DFT results

| Formula | Case | Functional | Remark | Result |
|---|---|---|---|---|
| HF-modified GaN(0001) (1.9 HF adsorbed per nm², top Ga initially 75% OH-capped and 25% H2O-capped) | lateral cell area of 1.05 nm² | r²SCAN+rVV10 | a rebuilt layer, which a real surface needn't reach; the polar slab has an unscreened field; the starting surface has a lower form | ⟨q_Bader⟩ before modification, lifted surface Ga bonded to 1 added F 1.74 e; average Bader charge after modification on lifted surface Ga bonded to 1 added F 2.06 e; d_avg of uncleaved gallium–nitrogen back bonds before the surface is modified (surface Ga subsequently raised and coordinated by 1 added F) 1.945 Å; average length of the intact Ga–N back bonds after surface modification (lifted surface Ga bonded to 1 added F) 2.070 Å |
| Ir(111), with a quarter layer of O in fcc hollows (2×2), after adsorbing 11.8 F per nm² | 1.02 nm² cell | r²SCAN+rVV10 | a rebuilt layer, which a real surface needn't reach; r2SCAN+rVV10's magnetism here may be an artefact | Q_Bader (mean, before modification) of surface Ir that ends up bonded to 1 added F 0.17 e; mean Bader charge of surface Ir bonded to 1 added F, after modification 0.47 e; mean length of the intact back bonds to Ir, O before the modification (surface Ir bonded to 1 F of the added atoms) 2.709 Å; mean length of the intact back bonds to Ir, O after the modification (surface Ir bonded to 1 F of the added atoms) 2.692 Å |
| bare 2×1-reconstructed diamond(100), dimers symmetric, following chlorine adsorption to 19.8 × 10¹⁴ cm⁻² | lateral cell area of 1.01 nm² | r²SCAN+rVV10 | a rebuilt layer, which a real surface needn't reach; r2SCAN+rVV10's magnetism here may be an artefact | Q_Bader (mean, before modification) of surface C that ends up bonded to 1 added Cl 0.01 e; mean Bader charge of surface C bonded to 1 added Cl, after modification 0.12 e; mean d(C–C) of intact back bonds, pre-modification, surface C receiving 1 added Cl 1.511 Å; mean C–C back-bond length after modification, intact back bonds of surface C bonded to 1 added Cl 1.528 Å |
| initially unpassivated molybdenum (211) surface with nitrogen adsorbed to an areal density of 6.2 atoms/nm² | lateral cell area of 0.97 nm² | r²SCAN+rVV10 | r2SCAN+rVV10's magnetism here may be an artefact | Q_Bader (mean, before modification) of surface Mo that ends up bonded to 1 added N 0.05 e; mean Bader charge of surface Mo bonded to 1 added N, after modification 0.37 e; mean d(Mo–Mo) of intact back bonds, pre-modification, surface Mo receiving 1 added N 2.704 Å; mean Mo–Mo back-bond length after modification, intact back bonds of surface Mo bonded to 1 added N 2.745 Å |
| m-WO3(001), initially bare, θ(HBr) = 3.7 nm⁻² | lateral cell area of 1.08 nm² | r²SCAN+rVV10 | - | Q_Bader (mean, before modification) of surface W that ends up bonded to 1 added Br 3.13 e; mean Bader charge of surface W bonded to 1 added Br, after modification 3.07 e; pre-modification average W–O back-bond distance (bonds that remain unbroken) at surface W sites that bind 1 added Br 1.851 Å; mean bond distance from surface W carrying 1 added Br to its back-bonded O neighbours, intact bonds, after modification 1.888 Å |
| Ge(100) 2×1 with both atoms of every dimer bearing one H, and Cl in place of 1.6 H per nm² | lateral cell area of 1.28 nm² | r²SCAN+rVV10 | - | Q_Bader (mean, before modification) of surface Ge that ends up bonded to 1 added Cl 0.31 e; mean Bader charge of surface Ge bonded to 1 added Cl, after modification 0.46 e; mean d(Ge–Ge) of intact back bonds, pre-modification, surface Ge receiving 1 added Cl 2.463 Å; mean Ge–Ge back-bond length after modification, intact back bonds of surface Ge bonded to 1 added Cl 2.469 Å |
| initially clean GaAs(110) after adsorption of 5.9 H atoms per nm² | lateral cell area of 1.35 nm² | r²SCAN+rVV10 | - | Q_Bader (mean, before modification) of surface Ga that ends up bonded to 1 added H 0.68 e; mean Bader charge of surface Ga bonded to 1 added H, after modification 0.88 e; pre-modification average Ga–As back-bond distance (bonds that remain unbroken) at surface Ga sites that bind 1 added H 2.416 Å; mean bond distance from surface Ga carrying 1 added H to its back-bonded As neighbours, intact bonds, after modification 2.459 Å |
| NiSi(010) (Pnma, b < a and b < c) with 7.1 S atoms per nm² adsorbed on the clean surface | lateral cell area of 1.13 nm² | r²SCAN+rVV10 | a rebuilt layer, which a real surface needn't reach; the starting surface has a lower form | Q_Bader (mean, before modification) of surface Si that ends up bonded to 2 added S 0.29 e; mean Bader charge of surface Si bonded to 2 added S, after modification 1.34 e; ⟨d⟩ before modification (intact back bonds to Ni and Si, surface Si receiving 2 added S) 2.374 Å; bond distance averaged over the intact back bonds from surface Si carrying 2 added S to its Ni and Si neighbors, after modification 2.413 Å |
| initially clean TiO2-terminated tetragonal SrTiO3(001) slab with 2.5 HF per square nanometre adsorbed | lateral cell area of 1.21 nm² | r²SCAN+rVV10 | a rebuilt layer, which a real surface needn't reach | Q_Bader (mean, before modification) of surface Ti that ends up bonded to 2 added F 2.29 e; mean Bader charge of surface Ti bonded to 2 added F, after modification 2.36 e; pre-modification average Ti–O back-bond distance (bonds that remain unbroken) at surface Ti sites that bind 2 added F 1.926 Å; mean bond distance from surface Ti carrying 2 added F to its back-bonded O neighbours, intact bonds, after modification 1.934 Å |
| Si(111) with a full top-site F termination (one F per top Si atom) after adsorbing 10.4 F per nm² | lateral cell area of 1.15 nm² | r²SCAN+rVV10 | a rebuilt layer, which a real surface needn't reach | ⟨q_Bader⟩ before modification, lifted surface Si bonded to 1 added F 0.88 e |
| initially adsorbate-free anatase TiO2(001) with 3.1 × 10¹⁴ O atoms/cm² replaced, 2 Br for each O | lateral cell area of 1.28 nm² | r²SCAN+rVV10 | a rebuilt layer, which a real surface needn't reach; the starting surface has a lower form | Q_Bader (mean, before modification) of surface Ti that ends up bonded to 1 added Br 2.31 e; mean Bader charge of surface Ti bonded to 1 added Br, after modification 2.26 e; pre-modification average Ti–O back-bond distance (bonds that remain unbroken) at surface Ti sites that bind 1 added Br 1.925 Å; mean bond distance from surface Ti carrying 1 added Br to its back-bonded O neighbours, intact bonds, after modification 1.914 Å |
| initially clean TiN(100) after adsorption of 16.8 S atoms per nm² | lateral cell area of 0.71 nm² | r²SCAN+rVV10 | a rebuilt layer, which a real surface needn't reach; the slab may be too thin | Q_Bader (mean, before modification) of surface Ti that ends up bonded to 2 added S 1.78 e; mean Bader charge of surface Ti bonded to 2 added S, after modification 1.94 e; pre-modification average Ti–N back-bond distance (bonds that remain unbroken) at surface Ti sites that bind 2 added S 2.110 Å; mean bond distance from surface Ti carrying 2 added S to its back-bonded N neighbours, intact bonds, after modification 2.231 Å |
| initially bare Rh(100), after adsorbing 20.9 H per nm² | 1.15 nm² cell | r²SCAN+rVV10 | its electronic state is in doubt; r2SCAN+rVV10's magnetism here may be an artefact | Q_Bader (mean, before modification) of surface Rh that ends up bonded to 3 added H -0.04 e; mean Bader charge of surface Rh bonded to 3 added H, after modification 0.14 e; mean d(Rh–Rh) of intact back bonds, pre-modification, surface Rh receiving 3 added H 2.650 Å; mean Rh–Rh back-bond length after modification, intact back bonds of surface Rh bonded to 3 added H 2.678 Å |
| initially bare 4H-SiC(11-20) slab + 14.9 O nm⁻² | lateral cell area of 1.07 nm² | r²SCAN+rVV10 | a lower structure may exist; a rebuilt layer, which a real surface needn't reach | Q_Bader (mean, before modification) of surface C that ends up bonded to 1 added O -2.78 e; mean Bader charge of surface C bonded to 1 added O, after modification 0.59 e |
| amorphous Si2N2O with 1.7 NH2/nm², 3.4 OH/nm² and 3.4 NH/nm², after uptake of 5.1 HCl/nm² | lateral cell area of 1.18 nm² | r²SCAN+rVV10 | a rebuilt layer, which a real surface needn't reach; one patch of a glass that a learned potential made; the starting surface has a lower form | Q_Bader (mean, before modification) of surface N that ends up bonded to 1 added H -2.22 e; mean Bader charge of surface N bonded to 1 added H, after modification -1.92 e; pre-modification average N–Si back-bond distance (bonds that remain unbroken) at surface N sites that bind 1 added H 1.727 Å; mean bond distance from surface N carrying 1 added H to its back-bonded Si neighbours, intact bonds, after modification 1.761 Å |
| α-quartz SiO2(0001) with 9.7 F per nm², after replacing 1.4 O per nm² by 2 F each | lateral cell area of 1.44 nm² | r²SCAN+rVV10 | - | Q_Bader (mean, before modification) of surface Si that ends up bonded to 1 added F 3.37 e; mean Bader charge of surface Si bonded to 1 added F, after modification 3.38 e; pre-modification average Si–O back-bond distance (bonds that remain unbroken) at surface Si sites that bind 1 added F 1.610 Å; mean bond distance from surface Si carrying 1 added F to its back-bonded O neighbours, intact bonds, after modification 1.602 Å |